Calculated properties

Q: What does PET-MAD-S 1.6 (machine-learned potential) give for a neutral lithium-on-gallium antisite (Li_Ga) in Li₃Ga₂ (R3̄m) (Ga-rich case, periodic cell with 35 atoms)?
A: The formation energy is 1.5 eV.